With r²SCAN, we obtain for Zr solute at the Σ13 (431)/[-111] symmetrical tilt grain boundary of bcc Mo (segregation site: most open Mo, boundary area per solute atom = 1.01 nm²) (remark: this method missed its lab check) a segregation energy relative to a substitutional site in bulk Mo (negative = favorable segregation) of -0.92 eV.